DFT results

CdSn₃O₄ (Pmm2, No. 25) by rVV10 (remark: without LO-TO splitting) -> highest phonon wavenumber at q = 0 (without LO–TO splitting) 472 cm^-1
La₂Ni₂AsP (P6̄m2, No. 187) by DFT-PBEsol (remark: without LO-TO splitting) -> highest phonon wavenumber at q = 0 (without LO–TO splitting) 284 cm^-1
Cs₂KIrO₆ (Fm3̄m, No. 225) by MACE-MPA-0+D3(BJ) (machine-learned potential) (remark: without LO-TO splitting) -> highest phonon wavenumber at q = 0 (without LO–TO splitting) 752 cm^-1
BaMg₂O₃ (Immm, No. 71), under an applied pressure of 4 GPa by DFT-PBEsol (remark: without LO-TO splitting) -> highest phonon wavenumber at q = 0 (without LO–TO splitting) 548 cm^-1